Task: estimate the GW (G0W0 from r²SCAN) result for hexagonal molybdenum disulfide (MoS2) in #187.
Answer: theoretical band gap 1.45 eV